DFT results

When a surface Ta atom (bonded to 5 N, and to O of the adsorbate; 0.6 Å below the adsorbate-free surface's top heavy atom; one of 2 alike) beside reacted EtCOOH (split into C3H5O2 (on Ta) and H (on Ta)) on uncovered, distorted (100) face of TaN in its cubic phase (adsorption density 0.65 nm⁻²) is calculated with RPBE ΔSCF on r2SCAN+rVV10 geometries (remark: its lab check passed, but had no case like this; the thin slab distorts; the surface is metastable, as it has a lower form; the slab is probably too thin, so it may be 0.4 eV off; its calibration, in a metal, may not carry over; other products may be lower), the Ta 4f7/2 core-level binding energy relative to EF (calibrated against one experimental peak) is 23.79 eV.